| compound | system | theory | remark | vacuum level at the polarization's positive face minus that at its negative face [eV] |
|---|---|---|---|---|
| a free-standing (101) film of 8 cation layers cut from polar orthorhombic (Pca21) ZrO2 | polar axis c, in-plane lattice relaxed, with areas as cut, bare, faces named by its polarization as cut | LDA on r²SCAN+rVV10 geometries | not checked against measurements; the film left that phase as it relaxed, and what it became depends on the search | -0.01 |
| freestanding nanosheet of polar Pmn2_1-phase HfO₂ with (011) faces and 5 cation layers | indexed on a 3.4 × 5.1 × 3.8 Å cell, with 1 HF taken up on each face per 43 Å² cell, faces named by its polarization as cut | r²SCAN+rVV10 | not checked against measurements; the film left that phase as it relaxed, and what it became depends on the search; sensitive to the arrangement of H | -0.13 |
| substrate-free film of 6 cation layers cut parallel to (0001) from a wurtzite-type AlN crystal (P63mc) | 2×2 cell, with 1 × (OH⁻ added on the positive face and H⁺ added on the negative face) per 33 Å² cell | PBEsol on r²SCAN+rVV10 geometries | not checked against measurements; unsure, as the film's gap is nearly or fully closed in r2SCAN+rVV10; it may have no barrier to the lower form; sensitive to the arrangement of H; only metastable | -3.24 |
| a free-standing (0001) film of 7 cation layers cut from wurtzite (P63mc) GaN | 2×2 cell, with 3 × (OH⁻ added on the positive face and H⁺ added on the negative face) per 35 Å² cell | LDA on r²SCAN+rVV10 geometries | not checked against measurements; sensitive to the arrangement of H | 0.94 |